DFT results

[r²SCAN] RhAl in Pm-3m, Ar trapped at a vacancy of Rh, Ar next to 8 Al and 6 Rh, including the vacancy's formation, Ar taken from Ar gas, removed Rh referred to the pure element (remark: not checked against measurements): dissolution energy neglecting zero-point vibrations = 9.15 eV, heat of solution with zero-point correction = 9.19 eV
[GGA-PBEsol] Tm-substituted polar orthorhombic HfO2 with Tm on 6.25% of cation sites and 1.56% of the O sites vacant to compensate it, σ = 0, Hf30Tm2O63 SQS (one configuration), monodomain, direction 1 = longest axis, direction 3 = +P defined from the fluorite structure (remark: not checked against measurements): C44 = 85 GPa, C55 = 82 GPa, C66 = 119 GPa
[HSE] Al2SbAs in P-4m2, tetragonal, point defect Si_Sb, alloy with an ordered atomic arrangement (remark: spin-orbit coupling matters here, and is left out; may be too deep; not checked against measurements): E(0/-1) - E_VBM = 0.23 eV, E_CBM - E(0/-1) = 1.11 eV
[PBEsol ΔSCF on r²SCAN+rVV10 geometries] a-HfO2 (6.7 F/nm²), C atom (bonded to 3 H and C; C-C 1.53 Å) of intact adsorbed Ru(EtCp)2, coverage 0.84 × 10¹⁴ cm⁻² (remark: not checked against measurements; one small patch, and a learned potential made the glass; the surface is metastable, as it has a lower form): core-level C 1s binding-energy shift (relative to C bonded to 3 H and C in gaseous Ru(EtCp)2) = -0.05 eV
[r²SCAN] a-InGaZnO (In:Ga:Zn = 3:2:1), O atom (bonded to 1 In, 1 Ga and 1 Zn; 3.45 Å from the defect) at an O vacancy holding two H (charge +2; as one H on metal and a hydroxyl; the missing O was bonded to 2 In and 2 Ga; nearest metals Ga at 1.7 Å, In at 2.3 Å, In at 2.4 Å, Ga at 2.6 Å and In at 3.5 Å) (remark: not checked against measurements; a learned potential made the glass; without the cell's charged background, about 0.2 eV higher per unit of positive charge; with the core hole its sign may differ): initial-state O 1s core-level shift (CLS) from the mean O binding energy in the defect-free film = 0.35 eV, initial-state O 1s core-level binding energy shift relative to the same atom in the defect-free structure = 0.24 eV
[r²SCAN + T-matrix and Boltzmann transport] β-trisilicon tetranitride, point defect Pb_Si, neutral charge state, isotropic average (remark: this method missed its lab check; this method makes the pure crystal's conductivity far too high): lattice thermal conductivity at 300 K for a defect concentration of 1 × 10¹⁷ cm⁻³ = 203 W/(m·K), lattice thermal conductivity κL (300 K, 1e18 defects/cm³) = 188 W/(m·K), lattice thermal conductivity (LTC) with 1 × 10^19 defects/cm^3 at T = 300 K = 135 W/(m·K), κL at 300 K with 1 × 10²⁰ defects/cm³ = 53.0 W/(m·K)
[optB88-vdW//rev-vdW-DF2] reaction NH* + O* → OH* + N* on Al-terminated D023-ZrAl3(110) (remark: the same calculation in rev-vdW-DF2 missed its lab check): barrier height from the separately adsorbed reactants = 1.43 eV
[r²SCAN on HSE06 geometries] diamond-cubic germanium, N_Ge–In_Ge center, at the measured lattice, charge -1, spin 1/2, about C3v symmetry, nucleus: Ge with 4 Ge at 2.45 to 2.46 Å, 8.27 Å from the atom with the most spin, mean of 6 alike (remark: the cell is far too small for this state; sensitive to the k-mesh; the isotropic part lacks core polarization): ⁷³Ge Fermi contact hyperfine interaction = -14.2 MHz, uniaxial part (A∥ − A_iso)/2 of the Ge-73 hyperfine tensor = -0.32 MHz
[RPBE//r²SCAN+rVV10] clean Si(001)-2×1, strained by +1.5% in its plane, reaction Sn (adatom) + Si (top layer) → Sn (top layer) + Si (adatom) (an adatom's exchange into the top layer), 2.44 nm² cell (remark: not checked against measurements; a higher saddle may lie on the way; its electronic state is in doubt): ΔE‡ = 1.14 eV, Ea,rev = 0.91 eV
[r²SCAN] cubic Y2O3 in Ia-3, N on O's site next to Si on Y's site, charge +2, C1 symmetry, local vibrational mode: the highest of 5, shared by the defect's Si and N: fraction of the mode's kinetic energy localized on the defect's N atom = 0.60, fraction of the mode's kinetic energy localized on the defect's Si atom = 0.33, fraction of the mode's kinetic energy on one O atom 1.67 Å from the defect Si atom = 0.04, angle between ⟨110⟩ and the displacement of the defect N atom = 17 °
[DD-PBE0 on HSE06 geometries] anatase titanium(IV) oxide, point defect Cr_Ti, charge 0, spin 1, about C2v symmetry, nucleus: O with 2 Ti at 1.90 to 1.96 Å and 1 Cr at 1.95 Å, 1.95 Å from the atom with the most spin, mean of 2 alike: isotropic hyperfine interaction with the oxygen-17 nucleus = 2.09 MHz, anisotropic ¹⁷O hyperfine coupling constant b (A∥ = a + 2b) = 1.63 MHz, ¹⁷O quadrupole coupling constant = -2.47 MHz, atomic spin population (Voronoi partitioning) = 0.028 electrons
[ωB97M-V//ωB97X-D3(BJ)] the gas-phase dissociation Hf(NMe2)(OH)2⁺ → Hf(OH)2 + NMe2⁺ (rearranged) (remark: not checked against measurements): 0 K dissociation energy = 3.47 eV